With PBE, we obtain for LaY4N5 (#166) (+1% isotropic strain within the (0001) plane) a volume per atom of 15.7 Å³/atom.